Crystal; Symmetry; System; expt.; Functional; Computed Eg [eV]
Al4GaInN6; Cm; -2% isotropic strain within the (010) plane; -; DFT-PBEsol; 2.5
AlCoNa2O4; C2/m; -2.4% [001] uniaxial strain; -; DFT-PBE; 1.2
TaO2F; P4/mmm; -0.75% uniaxial strain along [110]; unstrained TaO2F (Pm-3m): optical gap = 4.1 eV (powder, diffuse reflectance); HSE06@PBE; 3.4
Al3BIn2N6; Cm; -; -; HSE06@PBE; 2.7